Calculated properties

low-cristobalite SiO$_{2}$(101) (single-silanol coverage: 4.9 nm⁻²), band of the O-H stretch of OH bonded to Hf (one mode per cell) at the reacting site after the step Hf-O-H* + ZnEt2 → Hf-O-ZnEt* + C2H6 (earlier: HfCl4 binds at O-H and loses Cl as HCl, then H2O replaces the grafted group's Cl with OH, releasing HCl (three times)), lateral cell size 1.6 nm² by r2SCAN+rVV10 (remark: not checked against measurements; the product may have lower forms) -> integrated IR absorption intensity per cell, polarised along the surface normal 17 km/mol